DFT results

formula, case, method, distance from the most positive H to its bonded O atom [angstrom], ZPE correction [kJ mol⁻¹], hafnium coordination number (CN)
aqueous-phase [HfCl(OH)₂(H₂O)₄]+, "pentagonal-bipyramidal geometry, singlet state", B3LYP-D4/C-PCM with no outer waters, 0.971, 327.5, 7